Simulation summary

Task: estimate the r2SCAN result for NbCrB in Pnma, #62.
Answer: average imaginary part of the interband relative permittivity (800–2500 nm) 43

Task: estimate the r2SCAN result for BaAgRhF6 in P312.
Answer: energy separation between the two highest valence bands 0.00 eV

Q: What does r2SCAN shifted to the HSE06 gap give for LuBiO₄ in P2/c, #13?
A: The calculated absorption onset energy minus bandgap is 0.08 eV, the direct absorption onset at α = 10 μm⁻¹ is 2.68 eV, the α_direct at λ = 589 nm is 1.2 per μm and the ideal solar conversion efficiency of a 0.5 micron thick PV cell without phonon-assisted absorption is 19.6 %.

Task: estimate the HSE06 result for HgMnF₂ in R3̄m, #166.
Answer: calculated minimum direct band gap 1.44 eV

Q: What does r2SCAN + SOC give for C4H10CaN2O5 in P-1?
A: The spin splitting of the valence band is 0.00 meV, the valence-band linear Rashba/Dresselhaus spin-splitting coefficient is 0.00 eV Å, the conduction-band spin splitting Δc is 0.00 meV and the conduction-band spin-splitting coefficient α is 0.00 eV Å.

Measurements on La2Se3 (cubic, I-43d) find a formation enthalpy of -933 kJ/mol, or -1.934 eV/atom (298 K).
Task: estimate the r2SCAN+rVV10 result for La₂Se₃ in Pnma, #62.
Answer: enthalpy of formation -2.36 eV atom⁻¹

Q: What does r2SCAN give for LaMgCuGe₂ in I4̄m2, #119?
A: The main component Vzz of the EFG tensor at La is 5.49 ×10²¹ V/m², the La-site field-gradient asymmetry parameter is 0.00, the magnitude of CQ(La) is 27.3 MHz, the highest ν_NQR(La) is 5.86 MHz, the main component Vzz of the EFG tensor at Mg is -0.74 ×10²¹ V/m² and the Mg-site field-gradient asymmetry parameter is 0.00.

Task: estimate the r2SCAN result for NaNiUS₄ in P2₁/m, #11.
Answer: enthalpy of formation -1.16 eV atom⁻¹